CaSnSiO₅ (C2/c) by r2SCAN meta-GGA => % change in a per 1% change in cell volume 0.51, percent change in lattice parameter b per 1% change in volume 0.16, axial strain εc (%) at a volume strain of 1% 0.43
iron vanadium oxide (FeVO₄) (Cmcm) by r2SCAN+U => % change in a per 1% change in cell volume 0.08, percent change in lattice parameter b per 1% change in volume 0.49, axial strain εc (%) at a volume strain of 1% 0.43
BeSnAsP (I2₁2₁2₁) by r2SCAN meta-GGA => % change in a per 1% change in cell volume 0.33, percent change in lattice parameter b per 1% change in volume 0.32, axial strain εc (%) at a volume strain of 1% 0.34
dhcp La (P6₃/mmc) by r2SCAN meta-GGA => % change in a per 1% change in cell volume 0.32, axial strain εc (%) at a volume strain of 1% 0.35
Sc2V3O8 (P-1) by r2SCAN+U => % change in a per 1% change in cell volume 0.38, percent change in lattice parameter b per 1% change in volume 0.35, axial strain εc (%) at a volume strain of 1% 0.27
SrAgSF (P4/nmm) by r2SCAN meta-GGA => % change in a per 1% change in cell volume 0.26, axial strain εc (%) at a volume strain of 1% 0.47
zinc titanium oxide (Zn₂TiO₄) (P4₃22) by r2SCAN meta-GGA => % change in a per 1% change in cell volume 0.32, axial strain εc (%) at a volume strain of 1% 0.36
Ca-Pd-Ag compound Ca₂Pd₂Ag (Immm) by r2SCAN meta-GGA => % change in a per 1% change in cell volume 0.23, percent change in lattice parameter b per 1% change in volume 0.29, axial strain εc (%) at a volume strain of 1% 0.48
calcium hafnium zirconium nitride (Ca₂HfZrN₄) (P2/m) by r2SCAN meta-GGA => % change in a per 1% change in cell volume 0.32, percent change in lattice parameter b per 1% change in volume 0.32, axial strain εc (%) at a volume strain of 1% 0.36
calcium vanadium oxide (Ca₂V₂O₇) (P1̄) by r2SCAN meta-GGA => % change in a per 1% change in cell volume 0.26, percent change in lattice parameter b per 1% change in volume 0.45, axial strain εc (%) at a volume strain of 1% 0.39
niobium boride (Nb₃B₂) (P4/mbm) by r2SCAN meta-GGA => % change in a per 1% change in cell volume 0.32, axial strain εc (%) at a volume strain of 1% 0.36
ScFe6Ga6 (Immm) by r2SCAN meta-GGA => % change in a per 1% change in cell volume 0.33, percent change in lattice parameter b per 1% change in volume 0.35, axial strain εc (%) at a volume strain of 1% 0.32
D023 MnPd₃ by r2SCAN meta-GGA => % change in a per 1% change in cell volume 0.32, axial strain εc (%) at a volume strain of 1% 0.36
calcium magnesium antimonide (CaMg₂Sb₂) (P3̄m1) by r2SCAN+rVV10 => % change in a per 1% change in cell volume 0.30, axial strain εc (%) at a volume strain of 1% 0.40
Ba3Lu2O7 (I4/mmm) by r2SCAN meta-GGA => % change in a per 1% change in cell volume 0.34, axial strain εc (%) at a volume strain of 1% 0.32
orthorhombic antiperovskite Ba₃GeO by r2SCAN+rVV10 => % change in a per 1% change in cell volume 0.39, percent change in lattice parameter b per 1% change in volume 0.34, axial strain εc (%) at a volume strain of 1% 0.27